When intermetallic LaIrInGa₄ (P4/mmm, No. 123) is calculated with r²SCAN, the electron occupation of the 5s subshell per indium atom is 1.0, the centre of gravity of the occupied In 5s states with respect to the Fermi energy is -5.35 eV, the electron occupation of the 5p subshell per indium atom is 1.8, the centre of gravity of the occupied In 5p states with respect to the Fermi energy is -2.91 eV, the electron occupation of the 4s subshell per gallium atom is 1.1 and the centre of gravity of the occupied Ga 4s states with respect to the Fermi energy is -6.39 eV.

We ran r2SCAN+rVV10 on cesium copper chloride (CsCuCl₆) (P1̄, No. 2) and found that its m_e* along b is 2.1 mₑ and its electron effective mass along an axis tilted 7 degrees from [101̄] is 18 mₑ.

We ran r²SCAN on intermetallic ErNiAl₂ (Cmcm, No. 63) and found that its second-order elastic constant C11 is 190 GPa, its second-order elastic constant C12 is 66.2 GPa, its second-order elastic constant C13 is 90.0 GPa, its second-order elastic constant C22 is 151 GPa, its second-order elastic constant C23 is 53.2 GPa and its second-order elastic constant C33 is 175 GPa.

We ran r²SCAN on intermetallic BaScIn₂ (P4/mmm, No. 123) and found that its volume per atom is 29 Å3/atom.